DFT results

S3Se3Sn2Ti, 2D sheet, uniaxially strained by -0.5% along a shortest lattice vector
functional: HSE06
remark: doubtful
E_vac − E_CBM: 5.7 eV

Ge3N8Sn3 (space group Pm)
functional: PBE0@PBE
theoretical band gap: 2.7 eV